- LTO La2NiO4: HSE06, on the structure from r2SCAN+U, of the electrons alone, at long wavelengths birefringence 0.093, refractive index n 2.146
- M-samarium tantalate: r2SCAN, of the electrons alone, at long wavelengths birefringence 0.111, refractive index n 2.075